First-principles data

AlBNP [C2/m] (under 10 GPa) was studied in MN15-L, where its harmonic mean of the directional hole effective masses equals 0.580 m0.
Within GGA-PBEsol, Al5Ga3P7As [R3m] (biaxially strained by -0.75% in the (0001) plane) is found to have a harmonic mean of the directional hole effective masses of 0.364 m0, an E_strain of 1.434 meV/atom and an average in-plane stress (tensile positive) of -1.430 GPa.
ordered Cd0.75Hg0.25Se [R3m] was studied in SCAN (remark: doubtful: the gap is so narrow that the bands may be inverted), where its harmonic mean of the directional hole effective masses equals 0.079 m0.
C16H4Cl4N4 [P-1] (under 4 GPa) was studied in rVV10 (remark: doubtful), where its harmonic mean of the directional hole effective masses equals 1.738 m0.
RuAsS [P21] (keeping the RuAsSe lattice) was studied in HSE (remark: doubtful), where its harmonic mean of the directional hole effective masses equals 1.613 m0.
Within r²SCAN, CuAgCa2S2F2 [P-4m2] (keeping the Sr2AgCuS2F2 lattice) (remark: doubtful) is found to have a harmonic mean of the directional hole effective masses of 1.114 m0.
Within GGA-PBEsol, BaCs2F4 [I4/mmm] (remark: doubtful) is found to have a harmonic mean of the directional hole effective masses of 3.457 m0.
Within r²SCAN, ordered Sn0.375Ge0.625Se [P1] is found to have a harmonic mean of the directional hole effective masses of 0.399 m0.